First-principles data

Within PET-OMat-S (machine-learned potential), Pd8Si2P (No. 12) is found to have a lowest zone-center optical phonon frequency (negative if imaginary) of 60.59 cm^-1.
Within MACE-MPA-0 (machine-learned potential), Sc5SiS4 (No. 87) is found to have a lowest zone-center optical phonon frequency (negative if imaginary) of 121.1 cm^-1.
Within PBEsol, VCo2NiSi5 (No. 156) is found to have a lowest zone-center optical phonon frequency (negative if imaginary) of 105.0 cm^-1.
Nb8Mn (No. 139) was studied in PBEsol, where its lowest zone-center optical phonon frequency (negative if imaginary) equals 101.7 cm^-1.
Al3PAs2 (No. 44) was studied in PBEsol, where its lowest zone-center optical phonon frequency (negative if imaginary) equals 91.85 cm^-1.
Nb2Te3 (No. 11) was studied in PET-OMAD-S (machine-learned potential), where its lowest zone-center optical phonon frequency (negative if imaginary) equals 67.63 cm^-1.
Ga4BP5 (No. 160) was studied in PET-OMat-S (machine-learned potential), where its lowest zone-center optical phonon frequency (negative if imaginary) equals 60.05 cm^-1.
Ag7Cu3 (No. 38) was studied in PET-OMAD-S (machine-learned potential), where its lowest zone-center optical phonon frequency (negative if imaginary) equals 73.85 cm^-1.
Within PET-OMat-S (machine-learned potential), CoSn8 (No. 189) is found to have a lowest zone-center optical phonon frequency (negative if imaginary) of 39.06 cm^-1.
Ni3ZnAl2 (No. 123) was studied in PBEsol, where its lowest zone-center optical phonon frequency (negative if imaginary) equals 141.1 cm^-1.
ordered Hf0.5Zr1.5N (No. 38) was studied in PBEsol, where its lowest zone-center optical phonon frequency (negative if imaginary) equals 40.99 cm^-1.
Ca3AgIn2 (No. 123) was studied in PET-OMAD-S (machine-learned potential), where its lowest zone-center optical phonon frequency (negative if imaginary) equals 61.50 cm^-1.
Sc2Mn2CSi2 (I4/mmm) was studied in PET-OMat-S (machine-learned potential), where its lowest zone-center optical phonon frequency (negative if imaginary) equals 144.3 cm^-1.
Within SevenNet-l3i5 (machine-learned potential), SrBe2PAs (No. 107) is found to have a lowest zone-center optical phonon frequency (negative if imaginary) of 84.67 cm^-1.
Within PBEsol, In2SnS (No. 122) is found to have a lowest zone-center optical phonon frequency (negative if imaginary) of 36.73 cm^-1.
CoAgAl2 (No. 225) was studied in PBEsol, where its lowest zone-center optical phonon frequency (negative if imaginary) equals 130.0 cm^-1.
Within PET-OMAD-S (machine-learned potential), CaAuAgIn (No. 216) is found to have a lowest zone-center optical phonon frequency (negative if imaginary) of 62.33 cm^-1.
Hf5SSe8Te (Cm) was studied in PET-MAD-S 1.6+D3(BJ) (machine-learned potential), where its lowest zone-center optical phonon frequency (negative if imaginary) equals 48.63 cm^-1.
Co4Ga3Ge (P4/mmm) was studied in PBEsol, where its lowest zone-center optical phonon frequency (negative if imaginary) equals 77.61 cm^-1.
Within PET-OMat-S (machine-learned potential), FePd2Au (No. 123) is found to have a lowest zone-center optical phonon frequency (negative if imaginary) of 76.73 cm^-1.
Within PET-OMat-S (machine-learned potential), NbWAl6 (No. 12) is found to have a lowest zone-center optical phonon frequency (negative if imaginary) of 116.1 cm^-1.
Within EAM (force field), Ti2Ni3Cu3 (No. 155) is found to have a lowest zone-center optical phonon frequency (negative if imaginary) of 56.55 cm^-1.
Within PET-OMAD-S (machine-learned potential), TiNbSi4 (No. 12) is found to have a lowest zone-center optical phonon frequency (negative if imaginary) of 149.9 cm^-1.
Within PET-MAD-S 1.6 (machine-learned potential), Ca2Pd6Ga (No. 12) is found to have a lowest zone-center optical phonon frequency (negative if imaginary) of 68.74 cm^-1.